DFT results

compound, space group, theory, bulk modulus K [GPa]
Hf12BaC3N12, C2/m, r2SCAN meta-GGA, 148
MoPdCu2Te4, P-42m, r2SCAN meta-GGA, 39